Computed values

1. Rh(111) under a methylated silica monolayer that faces it with 4 methyl groups per Si8O12 cell, a stand-in for low-k material: r2SCAN+rVV10 (remark: an idealized interface) d$_{min}$(Rh-C) 3.08 Å, d$_{min}$(Rh-H) 2.49 Å, d$_{min}$(Rh-O) 4.88 Å, d$_{min}$(Rh-Si) 4.81 Å, work function including the monolayer's own dipole 4.34 eV, Bader charge of the monolayer per cell -0.05 e
2. gaseous RhCp(C2H4)(CO)⁺, doublet, cation of: carbonyl(cyclopentadienyl)(ethylene)rhodium: ωB97X-D3(BJ) minimum Rh–C distance between central atom and ligand 1.940 Å, max. central atom-ligand distance d(Rh-C) 2.272 Å, C-Rh-C2H4 angle 96 degrees, C–Rh–Cp(centroid) 129 °, C2H4-Rh-Cp angle 130 degrees
3. gaseous RhCp(CO)(PF3), name: carbonyl(cyclopentadienyl)(trifluorophosphine)rhodium: ωB97X-D3(BJ) minimum Rh–C distance between central atom and ligand 1.862 Å, max. central atom-ligand distance d(Rh-C) 2.291 Å, d(Rh–P) 2.125 Å, C–Rh–Cp(centroid) 135 °, C–Rh–P valence angle 91 °, Cp(centroid)–Rh–P 134 °
4. gaseous Rh(C5Me5)(CO)2: PBE0-D3(BJ) shortest Rh-C distance, centre to ligand 1.849 Å, upper end of the range of central Rh to ligand C distances 2.281 Å, central Rh atomic charge from intrinsic atomic orbitals 0.54 e, QTAIM charge on the central Rh 0.46 e
5. gaseous RhCp(CO)2⁺, doublet, cation of: dicarbonyl(cyclopentadienyl)rhodium: ωB97X-D3(BJ) minimum Rh–C distance between central atom and ligand 1.963 Å, max. central atom-ligand distance d(Rh-C) 2.248 Å, C–Rh–C angle 96 °, C–Rh–Cp(centroid) 129 °
6. gaseous RhMe(CO)3⁺, doublet, cation of: tricarbonyl(methyl)rhodium: ωB97X-D3(BJ) minimum Rh–C distance between central atom and ligand 1.991 Å, max. central atom-ligand distance d(Rh-C) 2.098 Å, smallest C–Rh–C valence angle 84 °, largest C–Rh–C bond angle 179 °
7. gaseous Rh(MeCp)(CO), name: carbonyl(methylcyclopentadienyl)rhodium: ωB97X-D3(BJ) (remark: a ground state's spin is unsure) minimum Rh–C distance between central atom and ligand 1.847 Å, max. central atom-ligand distance d(Rh-C) 2.301 Å, C-Rh-MeCp angle 136 degrees
8. gaseous Rh(CO)2(NO), name: dicarbonyl(nitrosyl)rhodium: ωB97X-D3(BJ) minimum Rh–C distance between central atom and ligand 1.942 Å, max. central atom-ligand distance d(Rh-C) 1.954 Å, d(Rh–N) 1.766 Å, C–Rh–C angle 101 °, smallest ∠(C–Rh–N) 127 °, maximum bond angle θ(C-Rh-N) 132 °
9. gaseous RhCp(C2Me2)(CO), C2Me2: 2-butyne: PBE0-D3(BJ) shortest Rh-C distance, centre to ligand 1.816 Å, upper end of the range of central Rh to ligand C distances 2.307 Å, central Rh atomic charge from intrinsic atomic orbitals 0.64 e, QTAIM charge on the central Rh 0.49 e
10. gaseous Rh(MeCp)(C4H6), name: (butadiene)(methylcyclopentadienyl)rhodium: ωB97X-D3(BJ) minimum Rh–C distance between central atom and ligand 2.090 Å, max. central atom-ligand distance d(Rh-C) 2.264 Å, C4H6-Rh-MeCp angle 175 degrees
11. gaseous RhCp⁺, doublet, cation of: (cyclopentadienyl)rhodium: ωB97X-D3(BJ) minimum Rh–C distance between central atom and ligand 2.104 Å, max. central atom-ligand distance d(Rh-C) 2.211 Å
12. gaseous Rh(C2H4)2Cp: PBE0-D3(BJ) shortest Rh-C distance from centre to ligand 2.105 Å, largest central-atom-to-ligand Rh-C bond distance 2.272 Å, net atomic charge of the central Rh (IAO analysis) 0.76 e, Bader charge of the central Rh atom 0.51 e